PBEsol+D3(BJ) gives a Ga_Ge (q = 0) center in Ga1 Ge1 Se1 [R-3m, no. 166] (supercell size: 24 atoms, reference: pure elements) a formation enthalpy of 0.53 eV. mBEEF gives Sb substituting for Si in BaScSi [P4/nmm] (1 in 8) an electronic density of states near the Fermi level (within about 0.4 eV) of 0.815 states/eV per atom. r2SCAN gives the (11-20) face of InAlTe2 (indium aluminum telluride) [R3m, no. 160] (4.1 Å thin film) a mean NN distance of 2.829 Å, a distance between the top and bottom atomic planes of the slab of 2.568 Å and a minimum interatomic distance of 2.669 Å. HSE06 predicts that a Zn_Si (q = 0) center in O8 Si2 Sn1 Zn2 [C2/m, no. 12] (26 atoms per supercell) (remark: doubtful: the moment doesn't fit the electron count, so bands are partly filled on this k-mesh) has a computed largest eigenvalue gap in the neighborhood of the Fermi level of 2.953 eV, a computed occupied-unoccupied gap of 0.000 eV, a net spin magnetic moment per cell of 1 Bohr magnetons and a max. atomic spin moment m_s of 0.267 Bohr magnetons.